Task: estimate the HSE result for the (11-20) face of CdInAsS in R3m (outermost layer CdInAsS, subsurface CdInAsS, from the bulk band edges).
Answer: E_vac − E_CBM 4.5 eV

Q: What does r²SCAN give for the (013) face of V6O13 in Fmmm (outermost layer half a layer of O, subsurface O and O)?
A: The mean tensile surface stress (τ11 + τ22)/2 is 0.4 N/m.

Task: estimate the r²SCAN result for the (102) surface of Cu2InGaSe4 in I-42m (ending in Se over Cu2InGaSe2, from the bulk band edges).
Answer: E_vac − E_VBM 5.0 eV

Task: estimate the r2SCAN+U result for the (110) face of NiP2O6 in C2/c (outermost layer Ni, subsurface half a layer of Ni and O, from the bulk band edges).
Answer: E_vac − E_CBM 2.8 eV

Q: What does r²SCAN give for P as a dilute alloying solute in BaIr2Si2 in P2_1/c (remark: it replaces Si; with a chemical potential of -1.85 eV for the replaced atom)?
A: The solution energy relative to the elemental solute is -2.11 eV.

Q: What does r2SCAN with HSE06 band edges give for terbium incorporated on the astatine sublattice (Tb_At) in GeAt4O12 in P-1 (site 2i at 0.01 0.72 0.33, in equilibrium with the phases into which the crystal would decompose) (remark: further charges may be stable)?
A: The energy of formation for net charge 0 with the electron chemical potential at the VBM is 2.80 eV and the energy of formation for net charge -2 with the electron chemical potential at the VBM is 5.53 eV.

Q: What does r2SCAN with HSE06 band edges give for carbon incorporated on the oxygen sublattice (C_O) in Te2O5 in P2_1 (site 2a at 0.03 0.65 0.1, in equilibrium with the phases into which the crystal would decompose) (remark: further charges may be stable)?
A: The energy of formation for net charge +2 with the electron chemical potential at the VBM is 2.81 eV, the energy of formation for net charge +1 with the electron chemical potential at the VBM is 4.45 eV, the energy of formation for net charge 0 with the electron chemical potential at the VBM is 5.99 eV and the energy of formation for net charge -2 with the electron chemical potential at the VBM is 11.79 eV.

Task: estimate the r2SCAN+rVV10 with HSE06 band edges result for the chlorine vacancy (V_Cl) in ScOCl in Pmmn (remark: further charges may be stable).
Answer: ε(+/0) − Ev 4.49 eV and Ec − ε(+/0) 1.51 eV

Task: estimate the r2SCAN with HSE06 band edges result for a barium self-interstitial (Ba_i) in BaLa2O4 in Fd-3m (in the growth that favours it most) (remark: further charges may be stable).
Answer: defect formation energy E^f for a mid-gap Fermi level -0.05 eV

Task: estimate the r²SCAN result for Ba2LuO4 in I4/mmm.
Answer: V/N 18 Å³ per atom

Q: What does r2SCAN+rVV10 give for LaI2Br in Cmcm?
A: The V/N is 37 Å³ per atom.

Task: estimate the r²SCAN result for a vacancy–beryllium defect pair (V_As–Be_Al) in AlAs.
Answer: lowest total energy found for defects 4.71 Å apart minus that of the nearest pair in the +2 charge state 0.65 eV